We ran HISS on •Si≡(Ge,O,Si) dangling bond near the interface of the HfO2/SiO2/Si0.5Ge0.5(001) stack with the Si0.5Ge0.5 strained to Si (0.4 Å into the Si0.5Ge0.5 from interface 4, the lower (001) face of Si0.5Ge0.5 against SiO2, total charge 0, reaction: Si-H + H′2 → Si-H′ + HH′) (remark: one path at one site in one model; the same calculation in HSE06 missed its lab check) and found that its initial-state energy E_IS referenced to the isolated neutral passivated dangling bond and H2(g) is -0.14 eV and its TS energy vs. isolated neutral passivated site + H2(g) is 2.33 eV.
We ran r²SCAN+rVV10//rev-vdW-DF2 on the decomposition of surface-bound MoOCl4 to surface-bound MoOCl3 and Cl on Mo(321) with 7.2 coadsorbed CO per nm² (cell cross-section 1.11 nm^2) (remark: the same calculation in rev-vdW-DF2 missed its lab check on clean surfaces' barriers; the layer rearranges into a higher form than its reference, and a lower one may exist) and found that its ΔE_TS relative to the clean surface (gas-phase reference for both) is 3.05 eV.
When an O atom (bonded to 1 In and 3 Zn; 3.29 Å from the defect) at interstitial H (charge -1; as a hydroxyl; nearest metals In at 2.6 Å, In at 2.6 Å, In at 2.6 Å, Ga at 2.7 Å and Zn at 2.9 Å) in amorphous In-Ga-Zn oxide (In:Ga:Zn = 5:1:6) is calculated with LAK on r²SCAN geometries (remark: such values missed their lab check; a learned potential made the glass; it may ionize in a larger cell; metals trap two of the electrons, and in HSE06 such forms are almost never as stable as charge +1; includes a lasting rearrangement of the glass), the ¹⁷O quadrupolar coupling constant C_Q is 2.09 MHz.
We ran LAK ΔSCF on r²SCAN geometries on an O atom (neighbours Ga at 1.81 Å (which has 4 O), Ga at 1.87 Å (5 O), Ga at 2.03 Å (6 O); 3.82 Å from the defect) at interstitial H (charge -1; as H on metal; nearest metals Ga at 1.6 Å, Ga at 1.8 Å, Ga at 2.8 Å, Ga at 2.8 Å and Ga at 3.0 Å) in amorphous form of Ga2O3 (remark: not checked against measurements; a learned potential made the glass; usually not the lowest form at this charge; includes a lasting rearrangement of the glass; without the cell's charged background, about 0.2 eV higher per unit of positive charge) and found that its ΔBE(O 1s) relative to the O mean in the defect-free film is 0.23 eV.
We ran harmonic transition-state theory on rev-vdW-DF2 on the reaction Ir(MeCp)(chd)* → Ir(chd)* + (MeCp)* on Ir(111) precovered with 5.6 NH per nm² (1.61 nm² cell, chd: 1,3-cyclohexadiene) (remark: this method missed its lab check on clean surfaces' barriers; the layer has a lower arrangement that the search missed; the search may have missed a lower arrangement of the layer; DFT didn't follow the whole path; may be too fast, as any rise to the separated fragments isn't counted) and found that its log10 of the rate constant of the forward reaction in s⁻¹ at 200 °C is -6.3, its log10 of the rate constant of the forward reaction in s⁻¹ at 300 °C is -2.8, its log10 of the rate constant of the forward reaction in s⁻¹ at 400 °C is -0.3 and its base-10 logarithm of the reaction probability per incident gas molecule at 300 °C, if not blocked by the layer is -12.5.
We ran r²SCAN+rVV10 on originally adsorbate-free NiSi(010) (space group setting Pnma, shortest cell edge b) after an uptake of 7.1 O atoms/nm² (1.13 nm^2 surface supercell) (remark: a rebuilt layer, which a real surface needn't reach; the starting surface has a lower form) and found that its avg. Bader partial charge, added O on 2 Si is -1.66 e and its ⟨d(O–Si)⟩ for added O bonded to 2 Si is 1.651 Å.
When a Zn atom (bonded to 4 O; 2.94 Å from the defect) at interstitial H (charge +1; as a hydroxyl; nearest metals Zn at 2.3 Å, Zn at 2.5 Å, Zn at 2.5 Å, In at 2.6 Å and Zn at 2.7 Å) in In-Zn-O in the amorphous phase (In:Zn at. ratio 1:2) is calculated with r²SCAN (remark: not checked against measurements; a learned potential made the glass; without the cell's charged background, about 0.2 eV higher per unit of positive charge; with the core hole its sign may differ), the initial-state contribution to the Zn 1s binding energy shift from the average over Zn atoms in the defect-free film is -0.45 eV and the Zn 1s BE shift (initial state only, same atom, defective minus pristine) is 0.14 eV.
When the reaction O-H* + BCl3 → O-BCl2* + HCl (first ligand exchange) on hydroxylated monoclinic HfO2(-111), with 2.3 terminal OH, 2.3 bridging OH and 2.3 H2O per nm² (slab area 1.31 nm² per cell) is calculated with HSE06-D3(BJ)//r²SCAN+rVV10 (remark: r2SCAN+rVV10 missed its lab check on barriers; a lower path may exist; other bonds change too), the intrinsic activation energy (adsorbed state to transition state) is 1.24 eV and the barrier height measured from the separated reactants is -1.09 eV.
We ran HSE06 on r²SCAN geometries on a Zn atom (bonded to 4 O at 1.89 to 2.07 Å) in In-Zn-O in the amorphous phase (In:Zn at. ratio 1:3) (undefected host, quenched structure no. 7) (remark: such values missed their lab check; a learned potential made the glass) and found that its ⁶⁷Zn quadrupole coupling C_Q (eQV_zz/h) is -22.5 MHz.
We ran RPBE on rescaled r²SCAN geometries on cleavage through a sheet of Cr on Mo sites in the (001) plane of MoSi2 in I4/mmm (C11b structure, 2.44 Cr per nm² or 1 per 4 primitive cells of the plane, neutral cell, cut between atomic planes 1.33 Å apart, with Si outermost on both sides) (remark: not checked against measurements) and found that its change in relaxed work of separation per Cr atom (bulk-to-surface segregation energy, negative if embrittling) is -0.14 eV, its relative change in relaxed work of separation with respect to the pure crystal is -1.2 % and its Griffith work of fracture after relaxation (both fracture surfaces together) is 4.29 J m-2.
When an O vacancy near the interface of Hf0.5Zr0.5O2/SiO2 on Si(001) (0.2 Å into the Si from interface 4, the lower (001) face of Si against SiO2, at a site bonded to 2 Si, Fermi level at the VBM of Si, against O2 molecules) is calculated with HSE06 (remark: one site in one model; not checked against measurements), the E_f (q = 0) is 4.51 eV, the E_f (q = -1) is 7.14 eV and the E_f (q = -2) is 8.44 eV.
We ran r²SCAN+rVV10 on Sb_4 cluster on TiN(111) with O at 100% of the next-layer N sites (unreacted with the surface) (remark: this method missed its lab check; an idealized termination; the flat form isn't level) and found that its heaped or upright minus flat-lying energy difference is -1.00 eV.
When Si_O in cubic Sc2O3 is calculated with r²SCAN, the nearest-neighbour Si–O distance, charge state +6 is 1.61 Å, the Δr(Si) from the lattice site, q = +6 is 2.68 Å, the nearest-neighbour Si–O distance, charge state +4 is 1.66 Å, the Δr(Si) from the lattice site, q = +4 is 2.14 Å, the nearest-neighbour Si–O distance, charge state +3 is 1.66 Å and the Δr(Si) from the lattice site, q = +3 is 2.22 Å.
We ran PBEsol on Zn-segregated Cu(111)/wz-AlN(000-1) coincidence interface, N-terminated (areal solute density 1/0.72 nm⁻², commensurate 13:9 surface cells, θ = 13.9°, ε(AlN) = -2.2%, -2.2%) (remark: the same calculation in r2SCAN missed its lab check; an idealized interface, with no sites tried inside the AlN; the cell's two interfaces act on each other across the thin layer; the conductor would break within itself first; the fracture surfaces are metastable; includes a transfer of charge that parted faces wouldn't have) and found that its Rice-Wang change in work of separation per solute atom, solute on the AlN fracture surface (negative if embrittling) is -1.86 eV.
We ran RPBE//rev-vdW-DF2 on I loss from AlI3* to give AlI2* and I* on the Al-terminated (110) facet of Al3Ta already carrying 17.2 Al adatoms per nm² (cell cross-section 1.4 nm^2) and found that its activation energy (E_a) relative to the adsorbed reactant state is 0.02 eV, its E_TS − E(gas-phase reactant) is -0.47 eV and its ΔE_TS relative to the clean surface (gas-phase reference for both) is 0.86 eV.
We ran r²SCAN on HSE06 geometries on B on Mg's site next to Na on Mg's site in MgO in Fm-3m (charge +1, spin 1/2, about C1 symmetry, nucleus: Mg with 6 O at 2.02 to 2.15 Å, 2.02 Å from the atom with the most spin) and found that its integrated spin magnetization in the atom's Voronoi volume is -0.005 electrons.